Simulation summary

Task: estimate the rev-vdW-DF2 result for the band of the Hf-Cl stretch of Cl bonded to Hf (one mode per cell) at the reacting site after the step O-H* + O-HfCl3* → (O)2HfCl2* + HCl (earlier: HfCl4 binds at O-H and loses Cl as HCl) on hydroxylated α-Al2O3(0001), with 15.3 bridging OH per nm² (1.4 nm² cell) (remark: such values missed their lab check in r2SCAN+rVV10; the product may have lower forms; less sure, as it couples to atoms that were held).
Answer: vibrational frequency in the harmonic approximation 322 cm^-1